DD-PBE0 on HSE06 geometries run on monoclinic HfO2 (P21/c), La on Hf's site next to interstitial Cu, charge -1, spin 1/2, about C1 symmetry, nucleus: Hf with 7 O at 2.10 to 2.26 Å and 1 Cu at 2.69 Å, 2.69 Å from the atom with the most spin (remark: this charge is never the stable one) finished: atomic spin population (Voronoi partitioning) = 0.105 electrons
DD-PBE0 on HSE06 geometries run on GaAs, Pt substituting for Ga, charge +1, spin 1, about Cs symmetry, nucleus: Ga with 4 As at 2.44 to 2.47 Å, 4.04 Å from the atom with the most spin, mean of 3 alike (remark: the ground state is unsure; sensitive to the k-mesh) finished: atomic spin population (Voronoi partitioning) = 0.027 electrons
hybrid DFT (HSE06) run on Si, substitutional C next to substitutional In, charge 0, spin 1/2, about Cs symmetry, nucleus: Si with 4 Si at 2.34 to 2.36 Å, 3.77 Å from the atom with the most spin, mean of 2 alike (remark: the cell is far too small for this state) finished: atomic spin population (Voronoi partitioning) = 0.015 electrons, p-projected spin magnetization within the atom's PAW sphere = 0.007 electrons, d-projected spin magnetization within the atom's PAW sphere = 0.001 electrons
r2SCAN on HSE06 geometries run on MgO, Au substituting for Mg, charge +2, spin 1/2, about D4h symmetry, nucleus: Au with 6 O at 2.02 to 2.21 Å, part of the defect and with the most spin finished: atomic spin population (Voronoi partitioning) = 0.381 electrons
r2SCAN on HSE06 geometries run on 4H-SiC, C-on-Si antisite next to Mg substituting for Si, 4H polytype, charge +1, spin 3/2, on the hexagonal site of Si and the quasi-cubic site of Si, about Cs symmetry, nucleus: C with 3 Si at 1.86 Å and 1 Mg at 2.24 Å, 5.23 Å from the atom with the most spin finished: atomic spin population (Voronoi partitioning) = 0.373 electrons
r2SCAN on HSE06 geometries run on β-Ga₂O₃, N substituting for O next to S substituting for O, charge 0, spin 1/2, on the O site with 3 Ga at a mean 1.91 Å and the O site with 3 Ga at a mean 1.87 Å, about C1 symmetry, nucleus: S with 3 Ga at 2.19 to 2.28 Å, part of the defect, 3.21 Å from the atom with the most spin (remark: this charge is never the stable one) finished: atomic spin population (Voronoi partitioning) = 0.027 electrons
hybrid DFT (HSE06) run on hexagonal La₂O₃, F substituting for O next to N substituting for O, charge -1, spin 1/2, on the O site with 6 La at a mean 2.73 Å and the O site with 4 La at a mean 2.39 Å, about Cs symmetry, nucleus: La with 1 N at 2.30 Å and 6 O at 2.38 to 2.83 Å, 6.69 Å from the atom with the most spin (remark: this charge is never the stable one; the defect's images may have set the spin's place) finished: atomic spin population (Voronoi partitioning) = 0.011 electrons, local s-channel spin population (PAW-sphere projection) = 0.001 electrons, d-projected spin magnetization within the atom's PAW sphere = 0.007 electrons, f-orbital spin population in the atom's PAW sphere = 0.003 electrons
DD-PBE0 on HSE06 geometries run on ordered Hf₀.₅Zr₀.₅O₂ (#7), Ta substituting for Hf next to an O-site vacancy, polar orthorhombic phase, Hf and Zr in alternate (001) planes, charge -2, spin 1/2, on the O site with 1 Hf and 2 Zr at a mean 2.11 Å, about C1 symmetry, nucleus: Ta with 5 O at 2.04 to 2.38 Å and 1 Zr at 2.83 Å, part of the defect and with the most spin finished: atomic spin population (Voronoi partitioning) = 0.601 electrons
PBEsol on HSE06 geometries run on wurtzite GaN (P63mc), Fe on Ga's site next to Mg on Ga's site, charge -1, spin 5/2, about Cs symmetry, nucleus: Fe with 4 N at 1.92 to 1.98 Å, part of the defect and with the most spin finished: atomic spin population (Voronoi partitioning) = 3.810 electrons
DD-PBE0 on HSE06 geometries run on GaP, O substituting for P next to Si substituting for Ga, charge -1, spin 1/2, about C1 symmetry, nucleus: P with 4 Ga at 2.35 to 2.57 Å, 5.22 Å from the atom with the most spin (remark: this charge is never the stable one) finished: atomic spin population (Voronoi partitioning) = 0.055 electrons
PBEsol on HSE06 geometries run on zinc-blende Si₀.₅Ge₀.₅, Pd substituting for Si, an ordered alloy, charge +1, spin 1/2, about C3v symmetry, nucleus: Si with 4 Ge at 2.40 Å, 5.99 Å from the atom with the most spin, mean of 3 alike (remark: sensitive to the k-mesh) finished: atomic spin population (Voronoi partitioning) = 0.015 electrons
hybrid DFT (HSE06) run on zircon-type HfSiO₄, Ti substituting for Hf next to a Si-site vacancy, charge -1, spin 1/2, about C2v symmetry, nucleus: Ti with 6 O at 1.75 to 2.37 Å, part of the defect, 3.43 Å from the atom with the most spin finished: atomic spin population (Voronoi partitioning) = 0.000 electrons
hybrid DFT (HSE06) run on Ge, substitutional Y, at the measured lattice, charge 0, spin 1/2, about C3v symmetry, nucleus: Ge with 4 Ge at 2.43 to 2.61 Å and 1 Y at 2.92 Å, 5.68 Å from the atom with the most spin, mean of 3 alike (remark: this charge is never the stable one; probably depends on the cell's size; sensitive to the k-mesh) finished: atomic spin population (Voronoi partitioning) = 0.034 electrons, local s-channel spin population (PAW-sphere projection) = 0.002 electrons, p-projected spin magnetization within the atom's PAW sphere = 0.017 electrons, d-projected spin magnetization within the atom's PAW sphere = 0.001 electrons